First-principles data

DFT-r2SCAN gives N on Si's site in β-Si3N4 (P63/m) (charge -3) (remark: such values missed their lab check) an initial-state N 1s binding-energy shift from the perfect crystal (one atom 3.1 Å from the defect's centre) of -1.54 eV and an initial-state N 1s binding-energy shift from the perfect crystal (one atom 3.4 Å from the defect's centre) of -1.50 eV.

DFT-r2SCAN gives a vacancy–S defect pair (VN–SN) in AlN (net charge 0 e) (remark: such values missed their lab check) an initial-state N 1s binding-energy shift from the perfect crystal (one atom 4.1 Å from the defect's centre) of -0.35 eV, an initial-state N 1s binding-energy shift from the perfect crystal (one atom 4.2 Å from the defect's centre) of -0.34 eV, an initial-state N 1s binding-energy shift from the perfect crystal (one atom 4.5 Å from the defect's centre) of 0.08 eV and an initial-state N 1s binding-energy shift from the perfect crystal (one atom 5.2 Å from the defect's centre) of 0.30 eV.

DFT-r2SCAN gives O on N's site next to Sn on Ga's site in wurtzite GaN (P63mc) (charge 0) (remark: such values missed their lab check) an initial-state N 1s binding-energy shift from the perfect crystal (mean over 2 atoms 2.9 Å from the defect's centre) of -0.09 eV, an initial-state N 1s binding-energy shift from the perfect crystal (one atom 3.0 Å from the defect's centre, the lower in value of 2 sorts there) of -0.23 eV, an initial-state N 1s binding-energy shift from the perfect crystal (one atom 3.0 Å from the defect's centre, the higher in value of 2 sorts there) of 0.27 eV, an initial-state N 1s binding-energy shift from the perfect crystal (mean over 2 atoms 3.2 Å from the defect's centre) of 0.17 eV, an initial-state N 1s binding-energy shift from the perfect crystal (mean over 2 atoms 3.5 Å from the defect's centre) of -0.06 eV and an initial-state N 1s binding-energy shift from the perfect crystal (mean over 2 atoms 3.7 Å from the defect's centre) of -0.23 eV.

DFT-r2SCAN predicts that a vacancy–B defect pair (VO–BSi) in Si₂N₂O (#36) (net charge -1 e) (remark: such values missed their lab check) has an initial-state N 1s binding-energy shift from the perfect crystal (mean over 2 atoms 1.9 Å from the defect's centre, the lower in value of 2 sorts there) of -0.50 eV, an initial-state N 1s binding-energy shift from the perfect crystal (one atom 1.9 Å from the defect's centre, the higher in value of 2 sorts there) of -0.36 eV, an initial-state N 1s binding-energy shift from the perfect crystal (one atom 3.2 Å from the defect's centre) of -0.61 eV, an initial-state N 1s binding-energy shift from the perfect crystal (mean over 2 atoms 3.4 Å from the defect's centre, the lower in value of 2 sorts there) of -1.23 eV, an initial-state N 1s binding-energy shift from the perfect crystal (one atom 3.4 Å from the defect's centre, the higher in value of 2 sorts there) of -0.56 eV and an initial-state N 1s binding-energy shift from the perfect crystal (one atom 3.8 Å from the defect's centre) of -1.19 eV.